tetragonal ZrNi₁₅Sb₄ (space group P4/mmm)
functional: r²SCAN
density of states at the Fermi energy: 0.76 per eV per atom

orthorhombic Ag₅Al₂ (space group Immm)
functional: r²SCAN
density of states at the Fermi energy: 0.28 per eV per atom

hexagonal CeRhPb (space group P6̄2m)
functional: r²SCAN
density of states at the Fermi energy: 1.63 per eV per atom

rhombohedral MgZn₂Rh₃O₈ (space group R3̄m)
functional: r²SCAN
density of states at the Fermi energy: 0.13 per eV per atom